compound, symmetry, theory, density of states within about 0.2 eV of the Fermi level [states/eV per atom], mean Fermi velocity [10⁵ m/s]
NbMoN2, R-3m, DFT-PBEsol, 0.632, 5.690